optB88-vdW//rev-vdW-DF2 run on dissociation of Rh(hfac)(CO)* into Rh(CO)* and hfac* on Rh(111), hfac: hexafluoroacetylacetonate (remark: the same calculation in rev-vdW-DF2 missed its lab check) finished: forward barrier Ea,fwd, referenced to the adsorbed reactant = 0.72 eV
RPBE + transition-state theory with r2SCAN vibrations run on YSi (yttrium monosilicide) (Cmcm), stoichiometric crystal (remark: the same calculation in r2SCAN missed its lab check on diffusion in compounds; a lower path may exist) finished: local Arrhenius slope at 300 °C, as an activation energy, of the net-transport (not tracer) diffusivity of Y in the a direction = 3.96 eV, log10 D_Y (cm²/s) at 100 °C, ∥ a, net transport, not tracer = -53.9, log10 D_Y (cm²/s) at 300 °C, ∥ a, net transport, not tracer = -35.3, log10 D_Y (cm²/s) at 400 °C, ∥ a, net transport, not tracer = -30.1